Calculated properties

amorphous InGaZnO4, O atom (bonded to 1 Ga and 2 Zn; 3.43 Å from the defect) at an O vacancy (charge 0; the missing O was bonded to 1 Ga and 2 Zn; nearest metals Zn at 1.8 Å, Zn at 2.4 Å, Ga at 3.5 Å, Zn at 3.6 Å and Zn at 3.6 Å); r²SCAN (remark: not checked against measurements; a learned potential made the glass; it may ionize in a larger cell; includes a lasting rearrangement of the glass; with the core hole its sign may differ); O 1s BE shift (initial state only) vs. mean O BE of the defect-free film -0.14 eV; O 1s binding energy shift without final-state effects, relative to the same atom in the absence of the defect -0.16 eV